Calculated properties

* hexagonal boron nitride, Be substitutional on B next to a vacancy on the N sublattice (BeB–VN), at the measured lattice, charge 0, atom: B with 2 N at 1.43 to 1.45 Å, 1.4 Å from the defect: PBEsol ΔSCF on r2SCAN geometries (remark: such values missed their lab check, which had only other elements) B 1s core-electron binding energy shift (ΔCEBE) relative to the pristine lattice 0.40 eV